Simulation summary

Zn2Rb2OSeS [Cm, No. 8] by MACE-MPA-0 (machine-learned potential) → volume 24 Å³ per atom
TiNb2Rh3 [P4/mmm] by r²SCAN → volume 15 Å³ per atom
AlZnAgTi [F-43m, No. 216] by GGA-PBEsol → lowest optical phonon at the zone centre (negative if imaginary) 125.3 cm⁻¹, electron-phonon coupling constant λ 0.471, electrons' mean free path at 300 K 3.607 nm
W5Ta4 [P-3m1, No. 164] by MACE-MPA-0 (machine-learned potential) (remark: without LO-TO splitting) → highest zone-center phonon frequency 181 cm⁻¹
Rb3Cs3Cl2Br4 [C2, No. 5] by r2SCAN+D3(BJ) → mean electron effective mass 0.40 electron masses
B3 magnesium selenide by DFT-LDA → volume 25 Å³ per atom
CuTiSc [P4/nmm, No. 129] by GGA-PBEsol → resistivity times mean free path, ρλ (in the basal plane) 7.909 10⁻¹⁶ Ω m², resistivity times mean free path, ρλ (along c) 18.54 10⁻¹⁶ Ω m², Poisson's ratio (Hill average) 0.323, longitudinal speed of sound in a polycrystal 5.422 km/s, transverse speed of sound in a polycrystal 2.774 km/s, elastic Debye temperature 361.2 K
YSc2GaN4 [Cmmm], -2.4% biaxial strain in the (001) plane by PET-OMat-S (machine-learned potential) → lowest optical phonon at the zone centre (negative if imaginary) 99.89 cm⁻¹